First-principles data

With LDA, we obtain for Ca2LaNbO6 (calcium lanthanum niobium oxide) (space group R3, #146) (+2% biaxial (0001) strain at constant perpendicular cell length) a ΔE vs. the undeformed cell of 11.46 meV/atom and a direction-averaged in-plane stress σip (positive for tension) of 6.548 GPa. Calculations on Sr5MgO6 (strontium magnesium oxide) (space group C2/m, #12) (+3% biaxial (100) strain at constant perpendicular cell length) with r2SCAN+D3(BJ)-ATM yield a ΔE vs. the undeformed cell of 19.91 meV/atom and a direction-averaged in-plane stress σip (positive for tension) of 6.347 GPa. Calculations on Sc2InAlN4 (scandium indium aluminum nitride) (space group R3m, #160) ((0001)-plane biaxial strain: +0.75%) with GGA-PBEsol yield a ΔE vs. the undeformed cell of 1.713 meV/atom and a direction-averaged in-plane stress σip (positive for tension) of 3.603 GPa. Calculations on ScGaAlN3 (scandium gallium aluminum nitride) (space group P3m1, #156) ((0001)-plane biaxial strain: -0.75%) with r²SCAN yield a ΔE vs. the undeformed cell of 2.174 meV/atom and a direction-averaged in-plane stress σip (positive for tension) of -4.586 GPa.